Simulation summary

According to HSE06 (relaxed in HSE06), a substitutional nitrogen impurity (N_O) in an amorphous oxide of Ga and Zn in the atomic ratio 1:1 (at the oxygen site bound to gallium at 1.84 and 1.89 Å and to zinc at 1.91 Å before defect formation) (remark: a learned potential made the glass; not checked against measurements, and a related check on crystals missed; one site in one model) has a reaction energy for filling the oxygen vacancy with ½N₂ (charge state 0 → -1, Fermi level at the CBM, negative if favorable) of -0.56 eV and a reaction energy for filling the oxygen vacancy with ½N₂ (charge state +2 → -1, Fermi level at the CBM, negative if favorable) of -2.04 eV.
At the DD-PBE0 level, a-InGaZnO (In:Ga:Zn = 1:3:2) with one O atom replaced by Cl (site-averaged) (remark: a learned potential made the glass; not checked against measurements) shows a reaction energy for filling the oxygen vacancy with ½Cl₂ (charge state 0 → +1, Fermi level at the CBM, negative if favorable) of -0.57 eV and a reaction energy for filling the oxygen vacancy with ½Cl₂ (charge state +2 → +1, Fermi level at the CBM, negative if favorable) of -2.20 eV.
At the r2SCAN meta-GGA level, a-InGaZnO (In:Ga:Zn = 4:1:1) with one O atom replaced by F (original O-site coordination: 1 Ga + 2 In at 1.82, 2.11 and 2.17 Å, respectively) (remark: a learned potential made the glass; not checked against measurements; one site in one model) shows a reaction energy for filling the oxygen vacancy with ½F₂ (charge state 0 → +1, Fermi level at the CBM, negative if favorable) of -5.24 eV and a reaction energy for filling the oxygen vacancy with ½F₂ (charge state +2 → +1, Fermi level at the CBM, negative if favorable) of -3.96 eV.
According to r2SCAN meta-GGA, a substitutional fluorine impurity (F_O) in an amorphous oxide of In and Zn in the atomic ratio 1:2 (original O-site coordination: 1 Zn + 2 In at 1.88, 2.03 and 2.05 Å, respectively) (remark: a learned potential made the glass; not checked against measurements; one site in one model) has a reaction energy for filling the oxygen vacancy with ½F₂ (charge state 0 → +1, Fermi level at the CBM, negative if favorable) of -4.14 eV and a reaction energy for filling the oxygen vacancy with ½F₂ (charge state +2 → +1, Fermi level at the CBM, negative if favorable) of -4.79 eV.